Simulation summary

Y2ScN3 (space group P-3m1), (11-20) surface, 5.0 Å film / r2SCAN+SOC / ionization energy: 2.89 eV